MACE-MPA-0 (machine-learned potential) predicts that Zn2SSe (space group P3m1) (under biaxial strain of +2% in the (0001) plane) has a volume of 22.6 Å³ per atom.

rev-vdW-DF2 gives W3MoTe8 (space group P-6m2) (under biaxial strain of +1.5% in the (0001) plane) a volume of 26.0 Å³ per atom.